Relaxed structures from a DFT study of Co on Ga's site at the threading edge (a-type) dislocation in GaN (P63mc)

They can include metastable forms and reference structures, such as a clean host or a free molecule. Learned potentials proposed many of the starting structures, and made any amorphous part.

The defect in the dipole's cell (CoGa339N340, charge -2, net moment 2 μB), relaxed in r2SCAN:
680
Lattice="27.1054 0 -0.0001 1.511 27.6512 -0.0001 0 0 10.3674" pbc="T T T"
Ga 19.521 7.012 -0.001
Ga 17.972 9.806 0.003
Ga 21.073 9.771 0.003
Ga 24.165 9.849 0.004
Ga 14.909 9.946 0.002
Ga 27.193 10.046 0.004
Ga 11.895 10.134 0.003
Ga 19.517 12.541 0.003
Ga 22.579 12.562 0.004
Ga 16.496 12.695 0.003
Ga 25.586 12.767 0.004
Ga 13.501 12.901 0.003
Ga 1.442 13.06 0.003
Ga 10.527 13.128 0.003
Ga 4.45 13.268 0.003
Ga 7.513 13.289 0.004
Ga 18.054 15.425 0
Ga 24.014 15.467 0.002
Ga 15.082 15.669 0.002
Ga 26.975 15.771 0.004
Ga 12.083 15.868 0.005
Ga 2.891 15.977 0.006
Ga 9.047 16.018 0.006
Ga 5.967 16.059 0.006
Ga 19.653 18.098 -0.001
Ga 16.743 18.422 0.004
Ga 25.318 18.482 0.008
Ga 13.709 18.609 0.005
Ga 1.262 18.687 0.007
Ga 10.627 18.75 0.005
Ga 4.373 18.798 0.006
Ga 7.506 18.818 0.005
Ga 18.894 21.105 0.024
Ga 23.174 21.132 0.006
Ga 26.483 21.336 0.001
Ga 12.348 21.448 0.001
Ga 2.645 21.49 0.001
Ga 9.12 21.543 0.001
Ga 5.889 21.559 0.001
Ga 21.027 23.706 0
Ga 17.537 23.89 0.005
Ga 24.536 23.911 0.002
Ga 14.151 24.074 -0.001
Ga 27.942 24.099 -0.001
Ga 15.944 26.658 -0.001
Ga 26.135 26.663 -0.001
N 17.975 9.816 1.948
N 21.077 9.778 1.947
N 24.17 9.859 1.947
N 14.905 9.959 1.949
N 27.209 10.059 1.946
N 11.877 10.151 1.948
N 3.033 10.381 1.928
N 8.941 10.423 1.928
N 5.987 10.654 1.905
N 19.524 12.553 1.938
N 22.574 12.575 1.938
N 16.502 12.705 1.944
N 25.578 12.781 1.943
N 13.508 12.92 1.948
N 1.433 13.072 1.942
N 10.531 13.14 1.942
N 4.435 13.297 1.935
N 7.525 13.318 1.935
N 21.038 15.269 1.918
N 18.047 15.422 1.932
N 24.012 15.479 1.934
N 15.085 15.688 1.946
N 26.967 15.788 1.945
N 12.088 15.883 1.947
N 2.881 15.993 1.944
N 9.057 16.034 1.945
N 5.967 16.071 1.945
N 19.598 18.081 1.896
N 22.454 18.13 1.907
N 16.704 18.441 1.941
N 25.343 18.499 1.943
N 13.692 18.621 1.947
N 1.271 18.695 1.947
N 4.376 18.801 1.949
N 7.508 18.82 1.95
N 10.625 18.757 1.949
N 18.68 21.158 1.928
N 19.521 1.535 1.962
N 16.191 1.592 1.963
N 22.857 1.577 1.962
N 12.818 1.748 1.962
N 26.247 1.725 1.962
N 2.557 1.909 1.964
N 9.423 1.925 1.965
N 5.994 2.086 1.971
N 17.88 4.282 1.959
N 21.164 4.268 1.958
N 24.471 4.338 1.959
N 14.586 4.376 1.96
N 0.727 4.497 1.962
N 11.244 4.54 1.962
N 4.164 4.71 1.97
N 7.821 4.73 1.971
N 19.523 7.011 1.954
N 22.733 7.033 1.954
N 16.321 7.078 1.955
N 25.954 7.148 1.955
N 13.12 7.218 1.956
N 2.09 7.366 1.953
N 9.893 7.419 1.954
N 5.21 7.801 1.954
N 6.779 7.812 1.955
N 23.317 21.134 1.951
N 15.522 21.293 1.951
N 26.529 21.331 1.953
N 12.328 21.443 1.954
N 2.659 21.477 1.954
N 5.892 21.547 1.955
N 9.116 21.534 1.955
N 21.034 23.65 1.979
N 17.52 23.882 1.969
N 24.541 23.881 1.968
N 14.142 24.056 1.96
N 27.946 24.072 1.96
N 4.193 24.217 1.96
N 10.811 24.206 1.96
N 7.506 24.264 1.96
N 19.349 26.466 1.968
N 22.714 26.464 1.968
N 15.941 26.637 1.964
N 26.135 26.63 1.963
N 2.439 26.809 1.962
N 12.556 26.812 1.962
N 5.829 26.964 1.964
N 9.18 26.964 1.964
Ga 22.004 19.89 2.549
Ga 17.848 0.675 2.589
Ga 21.192 0.673 2.589
Ga 14.471 0.826 2.59
Ga 24.582 0.82 2.59
Ga 0.886 0.997 2.591
Ga 11.085 1.002 2.591
Ga 4.307 1.169 2.588
Ga 7.68 1.172 2.588
Ga 16.215 3.438 2.59
Ga 19.519 3.38 2.59
Ga 22.83 3.422 2.59
Ga 12.88 3.587 2.59
Ga 26.184 3.562 2.59
Ga 2.481 3.749 2.594
Ga 9.499 3.768 2.594
Ga 5.994 3.965 2.595
Ga 17.906 6.122 2.592
Ga 21.134 6.105 2.592
Ga 14.684 6.216 2.592
Ga 24.374 6.175 2.592
Ga 0.528 6.33 2.591
Ga 11.448 6.377 2.591
Ga 3.816 6.528 2.592
Ga 8.175 6.551 2.593
Ga 19.518 8.846 2.596
Ga 16.399 8.915 2.597
Ga 22.649 8.866 2.596
Ga 25.757 8.979 2.598
Ga 13.322 9.058 2.597
Ga 1.698 9.187 2.599
Ga 10.291 9.248 2.598
Ga 4.609 9.554 2.593
Ga 7.377 9.571 2.592
Ga 17.976 11.645 2.596
Ga 21.056 11.604 2.596
Ga 24.132 11.687 2.597
Ga 14.943 11.8 2.596
Ga 27.149 11.899 2.595
Ga 11.945 12.001 2.595
Ga 3.005 12.2 2.596
Ga 8.972 12.243 2.596
Ga 5.986 12.409 2.596
Ga 19.507 14.368 2.591
Ga 22.576 14.388 2.594
Ga 16.497 14.539 2.593
Ga 25.576 14.612 2.594
Ga 13.526 14.77 2.594
Ga 1.432 14.903 2.596
Ga 10.53 14.973 2.596
Ga 4.443 15.102 2.598
Ga 7.506 15.123 2.598
Ga 21.028 17.06 2.574
Ga 18.069 17.247 2.579
Ga 23.995 17.297 2.589
Ga 15.141 17.538 2.593
Ga 26.921 17.626 2.597
Ga 12.121 17.723 2.594
Ga 2.852 17.818 2.597
Ga 5.948 17.894 2.596
Ga 9.053 17.86 2.596
Ga 17.037 20.273 2.577
Ga 25.011 20.314 2.584
Ga 13.88 20.456 2.587
Ga 28.192 20.521 2.588
Ga 4.296 20.631 2.591
Ga 10.699 20.591 2.59
Ga 7.503 20.653 2.592
Ga 19.185 22.909 2.59
Ga 22.875 22.937 2.596
Ga 15.776 23.12 2.584
Ga 26.303 23.156 2.588
Ga 2.554 23.311 2.588
Ga 12.439 23.279 2.587
Ga 5.862 23.385 2.589
Ga 9.146 23.372 2.589
Ga 21.029 25.552 2.588
Ga 17.602 25.717 2.589
Ga 24.464 25.724 2.588
Ga 14.209 25.894 2.589
Ga 27.88 25.908 2.589
Ga 4.165 26.061 2.589
Ga 7.505 26.111 2.588
Ga 10.838 26.051 2.588
Co 19.727 19.81 2.717
N 17.911 6.13 4.546
N 21.127 6.116 4.546
N 14.709 6.22 4.545
N 24.348 6.184 4.544
N 0.446 6.326 4.541
N 11.533 6.368 4.541
N 3.56 6.494 4.522
N 8.437 6.515 4.523
N 19.515 8.844 4.54
N 16.401 8.909 4.54
N 22.643 8.864 4.54
N 13.34 9.046 4.539
N 25.741 8.971 4.538
N 1.661 9.171 4.534
N 10.332 9.228 4.535
N 4.538 9.543 4.505
N 7.452 9.56 4.505
N 17.967 11.632 4.535
N 21.056 11.594 4.535
N 24.14 11.673 4.535
N 14.937 11.785 4.538
N 27.157 11.884 4.536
N 11.942 11.982 4.539
N 3.002 12.195 4.527
N 8.978 12.238 4.528
N 5.988 12.374 4.516
N 19.499 14.346 4.523
N 22.589 14.366 4.524
N 16.493 14.526 4.532
N 25.59 14.596 4.532
N 13.518 14.749 4.539
N 1.442 14.891 4.535
N 10.523 14.96 4.537
N 4.451 15.084 4.533
N 7.499 15.106 4.533
N 21.045 17.009 4.493
N 18.087 17.241 4.513
N 23.995 17.283 4.516
N 15.152 17.517 4.538
N 26.917 17.611 4.539
N 12.123 17.709 4.542
N 2.852 17.806 4.54
N 9.049 17.848 4.541
N 5.947 17.885 4.54
N 21.854 19.868 4.544
N 17.133 20.251 4.545
N 24.933 20.303 4.542
N 13.909 20.449 4.548
N 28.171 20.519 4.547
N 4.289 20.632 4.547
N 10.705 20.588 4.547
N 7.501 20.653 4.547
N 17.845 0.701 4.556
N 21.195 0.701 4.556
N 14.471 0.851 4.554
N 24.583 0.852 4.553
N 0.884 1.028 4.555
N 11.087 1.027 4.555
N 4.311 1.203 4.559
N 7.677 1.203 4.559
N 19.518 3.4 4.551
N 22.827 3.445 4.551
N 16.217 3.457 4.551
N 12.89 3.605 4.551
N 26.174 3.586 4.551
N 2.466 3.766 4.558
N 9.515 3.781 4.559
N 5.995 4.029 4.571
N 20.276 19.864 4.563
N 19.21 22.942 4.564
N 22.859 22.958 4.567
N 15.785 23.127 4.555
N 26.295 23.168 4.556
N 2.552 23.326 4.552
N 12.441 23.289 4.552
N 5.861 23.397 4.551
N 9.145 23.383 4.551
N 21.031 25.581 4.565
N 17.604 25.741 4.557
N 24.466 25.755 4.555
N 14.209 25.916 4.554
N 27.88 25.937 4.553
N 4.168 26.087 4.554
N 7.505 26.13 4.553
N 10.835 26.073 4.554
Ga 4.883 7.715 5.088
Ga 7.11 7.731 5.089
Ga 16.188 1.613 5.181
Ga 19.519 1.553 5.18
Ga 22.859 1.602 5.181
Ga 12.82 1.768 5.181
Ga 26.246 1.752 5.181
Ga 2.554 1.933 5.181
Ga 9.427 1.945 5.18
Ga 5.995 2.12 5.178
Ga 17.88 4.292 5.181
Ga 21.161 4.279 5.181
Ga 14.591 4.385 5.179
Ga 24.464 4.351 5.179
Ga 0.709 4.506 5.176
Ga 11.263 4.543 5.176
Ga 4.12 4.73 5.182
Ga 7.867 4.749 5.182
Ga 19.521 7.012 5.183
Ga 22.719 7.034 5.182
Ga 16.332 7.075 5.182
Ga 25.91 7.144 5.181
Ga 13.165 7.211 5.18
Ga 1.945 7.351 5.181
Ga 10.042 7.402 5.181
Ga 17.972 9.807 5.187
Ga 21.073 9.771 5.187
Ga 24.165 9.849 5.188
Ga 14.909 9.946 5.186
Ga 27.194 10.046 5.187
Ga 11.895 10.134 5.186
Ga 3.011 10.376 5.182
Ga 8.968 10.418 5.182
Ga 5.989 10.576 5.171
Ga 19.518 12.542 5.188
Ga 22.579 12.562 5.189
Ga 16.496 12.695 5.186
Ga 25.587 12.766 5.187
Ga 13.501 12.901 5.186
Ga 1.442 13.06 5.186
Ga 10.527 13.128 5.187
Ga 4.45 13.268 5.187
Ga 7.513 13.289 5.187
Ga 21.038 15.254 5.185
Ga 18.053 15.424 5.184
Ga 24.018 15.464 5.186
Ga 15.081 15.669 5.186
Ga 26.977 15.771 5.188
Ga 12.082 15.868 5.188
Ga 2.892 15.977 5.19
Ga 9.047 16.018 5.19
Ga 5.967 16.059 5.189
Ga 19.651 18.091 5.177
Ga 22.425 18.103 5.187
Ga 16.739 18.422 5.185
Ga 25.324 18.483 5.191
Ga 13.707 18.609 5.188
Ga 1.265 18.687 5.19
Ga 10.627 18.75 5.189
Ga 4.374 18.798 5.189
Ga 7.506 18.818 5.189
Ga 18.851 21.12 5.171
Ga 23.228 21.145 5.189
Ga 15.581 21.289 5.183
Ga 26.494 21.335 5.182
Ga 12.345 21.448 5.183
Ga 2.648 21.49 5.183
Ga 9.119 21.543 5.184
Ga 5.89 21.559 5.184
Ga 21.029 23.702 5.192
Ga 17.531 23.898 5.185
Ga 24.54 23.919 5.188
Ga 14.148 24.076 5.182
Ga 27.944 24.101 5.183
Ga 4.194 24.243 5.182
Ga 10.811 24.226 5.182
Ga 7.506 24.284 5.182
Ga 19.345 26.494 5.181
Ga 22.717 26.496 5.181
Ga 15.942 26.661 5.183
Ga 26.136 26.665 5.183
Ga 2.44 26.841 5.182
Ga 12.556 26.837 5.182
Ga 5.833 26.992 5.18
Ga 9.177 26.991 5.18
N 19.52 1.535 7.145
N 16.191 1.591 7.146
N 22.857 1.578 7.146
N 12.818 1.748 7.146
N 26.249 1.727 7.145
N 2.558 1.91 7.148
N 9.423 1.925 7.148
N 17.88 4.282 7.142
N 21.163 4.268 7.142
N 24.471 4.339 7.143
N 14.586 4.376 7.143
N 0.727 4.498 7.145
N 11.244 4.54 7.146
N 19.523 7.012 7.138
N 22.732 7.033 7.138
N 16.322 7.078 7.139
N 25.954 7.148 7.139
N 13.12 7.219 7.14
N 2.09 7.366 7.137
N 9.893 7.419 7.138
N 5.21 7.801 7.138
N 6.779 7.812 7.138
N 17.976 9.818 7.132
N 21.076 9.78 7.131
N 24.169 9.86 7.131
N 14.905 9.959 7.133
N 27.209 10.058 7.13
N 11.877 10.151 7.131
N 3.034 10.38 7.112
N 8.942 10.423 7.112
N 5.987 10.654 7.089
N 19.525 12.559 7.122
N 22.572 12.58 7.123
N 16.502 12.707 7.127
N 25.58 12.777 7.126
N 13.508 12.92 7.131
N 1.434 13.07 7.125
N 10.532 13.14 7.126
N 4.436 13.297 7.118
N 7.525 13.318 7.118
N 21.036 15.288 7.104
N 18.047 15.428 7.116
N 24.021 15.471 7.118
N 15.084 15.687 7.129
N 26.971 15.784 7.129
N 12.088 15.882 7.13
N 2.884 15.992 7.128
N 9.057 16.034 7.129
N 5.968 16.071 7.128
N 19.575 18.104 7.087
N 22.487 18.121 7.094
N 16.696 18.441 7.124
N 25.36 18.499 7.128
N 13.687 18.621 7.131
N 1.281 18.695 7.131
N 4.38 18.801 7.133
N 7.509 18.82 7.133
N 10.624 18.757 7.133
N 18.592 21.152 7.105
N 23.467 21.176 7.117
N 15.497 21.297 7.135
N 26.574 21.338 7.134
N 12.319 21.445 7.137
N 2.674 21.48 7.137
N 5.896 21.548 7.138
N 9.115 21.534 7.138
N 14.138 24.06 7.143
N 27.954 24.078 7.144
N 4.196 24.22 7.143
N 10.809 24.207 7.143
N 7.507 24.265 7.143
N 15.94 26.637 7.147
N 26.139 26.636 7.147
N 2.441 26.812 7.145
N 12.555 26.813 7.146
N 5.83 26.965 7.148
N 9.18 26.965 7.148
N 5.994 2.087 7.155
N 4.164 4.71 7.154
N 7.821 4.73 7.155
N 21.033 23.64 7.165
N 17.513 23.884 7.15
N 24.557 23.9 7.152
N 19.349 26.463 7.151
N 22.715 26.464 7.151
Ga 19.915 19.933 7.668
Ga 22.143 19.952 7.671
Ga 17.849 0.674 7.773
Ga 21.192 0.673 7.773
Ga 14.471 0.826 7.774
Ga 24.584 0.823 7.774
Ga 0.887 0.999 7.775
Ga 11.085 1.003 7.774
Ga 4.307 1.17 7.772
Ga 7.68 1.172 7.772
Ga 16.216 3.438 7.774
Ga 19.519 3.38 7.774
Ga 22.83 3.422 7.774
Ga 12.881 3.588 7.774
Ga 26.184 3.564 7.774
Ga 2.481 3.749 7.778
Ga 9.499 3.768 7.777
Ga 5.995 3.966 7.779
Ga 17.906 6.122 7.776
Ga 21.134 6.106 7.776
Ga 14.684 6.217 7.775
Ga 24.373 6.175 7.776
Ga 0.528 6.33 7.775
Ga 11.448 6.377 7.774
Ga 3.817 6.529 7.776
Ga 8.175 6.551 7.777
Ga 19.518 8.847 7.78
Ga 16.399 8.916 7.78
Ga 22.649 8.867 7.78
Ga 25.757 8.98 7.781
Ga 13.322 9.059 7.78
Ga 1.699 9.186 7.782
Ga 10.291 9.247 7.782
Ga 4.609 9.554 7.776
Ga 7.377 9.571 7.776
Ga 17.977 11.648 7.78
Ga 21.056 11.606 7.779
Ga 24.131 11.689 7.78
Ga 14.944 11.801 7.78
Ga 27.151 11.897 7.779
Ga 11.945 12 7.779
Ga 3.006 12.199 7.78
Ga 8.972 12.243 7.779
Ga 5.987 12.408 7.78
Ga 19.51 14.375 7.775
Ga 22.574 14.396 7.776
Ga 16.499 14.54 7.777
Ga 25.581 14.607 7.778
Ga 13.525 14.769 7.778
Ga 1.436 14.901 7.78
Ga 10.53 14.972 7.78
Ga 4.445 15.101 7.782
Ga 7.506 15.122 7.782
Ga 21.035 17.086 7.757
Ga 18.058 17.249 7.771
Ga 24.013 17.289 7.775
Ga 15.135 17.536 7.777
Ga 26.933 17.622 7.78
Ga 12.118 17.722 7.778
Ga 2.858 17.816 7.781
Ga 5.951 17.894 7.78
Ga 9.053 17.859 7.78
Ga 16.992 20.267 7.776
Ga 25.075 20.317 7.781
Ga 13.865 20.456 7.773
Ga 28.216 20.522 7.774
Ga 4.303 20.631 7.775
Ga 10.695 20.591 7.775
Ga 7.504 20.653 7.776
Ga 19.161 22.914 7.775
Ga 22.902 22.938 7.776
Ga 15.766 23.122 7.769
Ga 26.313 23.159 7.769
Ga 2.559 23.313 7.772
Ga 12.436 23.28 7.771
Ga 5.863 23.386 7.773
Ga 9.145 23.373 7.773
Ga 21.03 25.547 7.771
Ga 17.6 25.718 7.774
Ga 24.47 25.733 7.774
Ga 14.207 25.896 7.773
Ga 27.883 25.912 7.773
Ga 4.166 26.063 7.772
Ga 7.506 26.112 7.772
Ga 10.838 26.052 7.772
N 17.845 0.701 9.74
N 21.195 0.701 9.74
N 14.472 0.85 9.738
N 24.583 0.851 9.737
N 0.884 1.027 9.739
N 11.087 1.026 9.739
N 4.311 1.203 9.743
N 7.677 1.202 9.743
N 19.518 3.4 9.735
N 22.827 3.445 9.735
N 16.217 3.457 9.735
N 12.89 3.604 9.735
N 26.174 3.585 9.735
N 2.466 3.766 9.742
N 9.515 3.781 9.742
N 17.911 6.13 9.729
N 21.127 6.116 9.729
N 14.709 6.22 9.728
N 24.348 6.184 9.728
N 0.446 6.326 9.725
N 11.534 6.368 9.725
N 3.56 6.494 9.706
N 8.437 6.515 9.707
N 19.515 8.844 9.724
N 16.401 8.908 9.724
N 22.643 8.864 9.723
N 13.34 9.046 9.723
N 25.741 8.971 9.721
N 1.661 9.171 9.718
N 10.332 9.228 9.719
N 4.538 9.543 9.689
N 7.452 9.56 9.689
N 17.966 11.631 9.718
N 21.055 11.593 9.718
N 24.14 11.673 9.718
N 14.937 11.785 9.722
N 27.156 11.884 9.72
N 11.942 11.982 9.723
N 3.002 12.196 9.711
N 8.978 12.238 9.712
N 5.988 12.375 9.7
N 19.498 14.344 9.706
N 22.588 14.366 9.707
N 16.493 14.527 9.716
N 25.588 14.597 9.717
N 13.518 14.749 9.723
N 1.441 14.891 9.719
N 10.523 14.96 9.721
N 4.45 15.085 9.717
N 7.499 15.106 9.717
N 21.039 17.006 9.67
N 18.088 17.242 9.699
N 23.986 17.286 9.704
N 15.153 17.517 9.722
N 26.914 17.611 9.723
N 12.123 17.709 9.726
N 2.851 17.806 9.724
N 9.05 17.848 9.725
N 5.946 17.885 9.725
N 20.246 19.846 9.703
N 21.807 19.86 9.719
N 17.15 20.248 9.734
N 24.915 20.304 9.74
N 13.914 20.449 9.734
N 28.166 20.519 9.734
N 4.288 20.632 9.732
N 10.707 20.588 9.732
N 7.501 20.653 9.731
N 19.216 22.935 9.743
N 22.855 22.953 9.747
N 15.788 23.126 9.738
N 26.293 23.167 9.738
N 2.551 23.326 9.736
N 12.442 23.289 9.736
N 5.861 23.397 9.735
N 9.145 23.382 9.735
N 21.032 25.584 9.746
N 17.606 25.736 9.741
N 24.464 25.752 9.742
N 14.21 25.915 9.738
N 27.879 25.936 9.738
N 4.167 26.087 9.738
N 7.505 26.13 9.737
N 10.835 26.073 9.738
N 5.995 4.029 9.755
Ga 4.883 7.715 10.272
Ga 7.109 7.731 10.273
Ga 16.188 1.612 10.364
Ga 19.519 1.553 10.364
Ga 22.858 1.602 10.364
Ga 12.82 1.767 10.364
Ga 26.246 1.751 10.365
Ga 2.554 1.933 10.364
Ga 9.427 1.944 10.364
Ga 5.995 2.12 10.362
Ga 17.88 4.291 10.364
Ga 21.161 4.279 10.365
Ga 14.591 4.384 10.363
Ga 24.464 4.351 10.363
Ga 0.709 4.506 10.36
Ga 11.263 4.543 10.36
Ga 4.12 4.73 10.366
Ga 7.867 4.749 10.366
Ga 22.719 7.034 10.366
Ga 16.332 7.075 10.366
Ga 25.91 7.144 10.364
Ga 13.165 7.211 10.363
Ga 1.945 7.351 10.365
Ga 10.042 7.402 10.364
Ga 3.011 10.377 10.366
Ga 8.968 10.418 10.366
Ga 5.989 10.576 10.355
Ga 21.036 15.254 10.365
Ga 22.407 18.111 10.358
Ga 15.594 21.287 10.366
Ga 4.193 24.242 10.366
Ga 10.812 24.226 10.366
Ga 7.506 24.284 10.366
Ga 19.345 26.494 10.364
Ga 22.717 26.496 10.364
Ga 2.439 26.84 10.366
Ga 12.556 26.836 10.366
Ga 5.833 26.992 10.364
Ga 9.177 26.991 10.364
